First-principles data

Crystal  System  Theory  Remark  Local cation–anion polar displacement normal to the interface at cation plane 13 [Å]  Local cation–anion polar displacement normal to the interface at cation plane 14 [Å]  Local cation–anion polar displacement normal to the interface at cation plane 15 [Å]  Local cation–anion polar displacement normal to the interface at cation plane 16 [Å]
Cr(001)/P4mm-PbZr0.5Ti0.5O3(001)/Cr(001) junction in short circuit  16 cation planes thick, ending in (Zr,Ti)O2 below and PbO above, ordered alloy, bcc Cr strained to fit the film, abrupt single-domain model, polarized toward the top interface, planes counted from the interface that the polarization points away from  r2SCAN+rVV10  not checked against measurements  0.36  0.43  0.40  0.10